At the rSCAN level, ordered Hf₂In₀.₅Ga₀.₅ (Cmmm) (under uniaxial strain of +1.2% in the [010] direction) shows a density of electronic states g(E) within roughly 0.2 eV on either side of the Fermi level of 0.360 states/eV per atom. According to DFT (PBEsol), L12 PtNi₃ (+2% equibiaxial strain in (111), other strain components zero) has a density of electronic states g(E) within roughly 0.2 eV on either side of the Fermi level of 1.669 states/eV per atom, a mean Fermi velocity ⟨v_F⟩ of 2.461 10⁵ m/s, a spin polarization near the Fermi level of -65.76 %, a maximum spin magnetic moment on a single atom of 0.711 Bohr magnetons, a MAE per atom (> 0 for easy axis) of 0.079 meV atom⁻¹ and a magneto-crystalline anisotropy energy (MAE) per volume (positive values favour an easy axis) of 1.044 MJ/m³. According to DFT (PBEsol), Zn₄N (Pm3̄m) has a density of electronic states g(E) within roughly 0.2 eV on either side of the Fermi level of 0.329 states/eV per atom. At the r2SCAN meta-GGA level, Mn₂FeCoNi₂ (P3m1) (under +4.5% shear between [112̄0] and [11̄00]) shows a density of electronic states g(E) within roughly 0.2 eV on either side of the Fermi level of 0.641 states/eV per atom, a spin polarization near the Fermi level of -54.89 %, a maximum spin magnetic moment on a single atom of 3.630 Bohr magnetons, a strain-induced change in total energy of 6.125 meV atom⁻¹ and a tangential stress of 3.716 GPa.